Crystal, System, Functional, Remark, Result
a-Si3N4 with 4.3 NH2/nm² and 4.3 NH/nm², "C atom (in C6H10; bonded to 3 H and C; one of 2 alike) of reacted 3-hexyne (inserted into a surface Si-N bond), coverage 0.86 per nm²", r²SCAN on r²SCAN+rVV10 geometries, "one small patch, and a learned potential made the glass; the surface is metastable, as it has a lower form; other products may be lower", "Bader effective charge of carbon in the ground state -0.02 e; Bader charge of C with the core hole (hole charge included) -1.09 e; number of electrons gained by the adsorbate on core-hole formation from Bader analysis, which overestimates the charge transfer 0.15; range (max − min) of C 1s shifts over like atoms in the initial-state approximation 0.23 eV"
amorphous In-Ga-Zn-O (In:Ga:Zn = 2:1:2), "In atom (bonded to 6 O; 3.11 Å from the defect) at interstitial H (charge +1; as a hydroxyl; nearest metals Zn at 2.4 Å, Zn at 2.5 Å, In at 2.8 Å, Ga at 3.0 Å and In at 3.1 Å)", DFT-r2SCAN, "not checked against measurements; a learned potential made the glass; without the cell's charged background, about 0.2 eV higher per unit of positive charge; with the core hole its sign may differ", initial-state In 1s core-level shift (CLS) from the mean In binding energy in the defect-free film 0.01 eV; initial-state ΔBE(In 1s) vs. the same atom without the defect 0.14 eV
amorphous form of InGaZnO4, "O atom (bonded to 2 In, 1 Ga and 1 Zn; 3.59 Å from the defect) at an O vacancy (charge 0; the missing O was bonded to 3 In and 1 Zn; nearest metals In at 1.5 Å, In at 2.0 Å, In at 2.4 Å, Zn at 2.5 Å and Zn at 3.1 Å)", HSE06 on r²SCAN geometries, such values missed their lab check; a learned potential made the glass, ¹⁷O C_Q -3.18 MHz
"amorphous Si2N2O with 1.7 NH2, 3.4 OH and 3.4 NH per nm²", "band of the N-H stretch of hydrogen-bonded NH bonded to two Si (mixed with the O-H stretch of hydrogen-bonded OH bonded to Si; the higher in wavenumber of 2 such; one mode per cell), 1.2 nm² cell", DFT-PBEsol, "one small patch, and a learned potential made the glass", mean bond length ⟨r⟩ of the stretching bonds 1.021 Å
bare Ru(0001) surface, "dicarbonyl(cyclopentadienyl)(ethyl)ruthenium adsorbed on a full inhibitor layer of butanethiol (bound by BuSH → C4H9S* + ½ H2; 5.7 per nm²), 1.57 nm² cell", rev-vdW-DF2//r²SCAN+rVV10, not checked against measurements, molecular adsorption energy (negative if bound) -0.30 eV
Ti(0001) with adsorbed H2S and no other surface species or termination layer, "coverage 0.84 per nm², intact", rev-vdW-DF2, "the program warned about an electronic state; at best metastable, as a reacted form is lower in r2SCAN+rVV10", minimum S-Ti distance between adsorbate S and surface Ti 2.48 Å
P substituting for Ru at the Σ3 (112)[1-10] symmetric tilt grain boundary in CsCl-type RuAl, 1.15 solute atoms per nm², DFT-r2SCAN, -, "min. P-Ru interatomic distance, d_min 2.47 Å; min. P-Al interatomic distance, d_min 2.56 Å; q_Bader(P solute) -1.13 e; Δδn (normal expansion, relative to clean GB) -0.01 Å"
Mg at the Σ9 (114)[1-10] symmetric tilt grain boundary in bcc Mo, one solute atom per 0.84 nm², RPBE, only its sign in r2SCAN was checked against measurements, "ΔW_sep per solute atom (Rice-Wang), solute at the most stable site of either fracture surface, negative for embrittlement -0.82 eV"
gas-phase reaction Ba(NEt2)2 → BaH(NEt2) + EtN=CHMe, -, PBE0-D3(BJ), not checked against measurements, reaction enthalpy ΔHr at T = 298 K 164.1 kJ/mol; entropy change of the reaction at 298 K and 1 bar 188 J/(mol K)
gas-phase reaction Zr(nBu)Cl3 → ZrCl3 + nBu, -, ωB97M-V//PBE0-D3(BJ), not checked against measurements, bond dissociation energy at 298 K (as an enthalpy) 281.2 kJ/mol; ΔG_rxn at 298 K and 1 bar 226 kJ/mol; ΔG_rxn at 500 K and 1 bar 187 kJ/mol; ΔG_rxn at 700 K and 1 bar 149 kJ/mol
NbCl⁻ formation by electron attachment to gas-phase NbFCl with loss of a neutral fluorine atom, -, PBE0-D3(BJ)//ωB97X-D3(BJ), not checked against measurements; a ground state's spin is unsure, thermodynamic threshold (T = 0 K) 5.18 eV
CH3N(CH)NH2 on Co(0001), -, r²SCAN+rVV10//rev-vdW-DF2, the same calculation in rev-vdW-DF2 missed its lab check, "energy of formation from CH4(g), NH3(g) and H2(g) 3.29 eV"